First-principles data

Within r²SCAN+rVV10, BaCaBiI in R-3m is found to have an exfoliation energy per unit area of 12.2 meV/Å^2, an exfoliation energy of 37 meV atom⁻¹ and a monolayer ionization energy of 5.51 eV.
Within r²SCAN+rVV10, Sr6IrCu in C2/m is found to have an exfoliation energy per unit area of 41.0 meV/Å^2, an exfoliation energy of 269 meV atom⁻¹, a monolayer DOS at EF of 0.48 per eV per atom, a monolayer work function of 2.32 eV and a layer thickness z_max − z_min from atomic coordinates of 3.95 Å.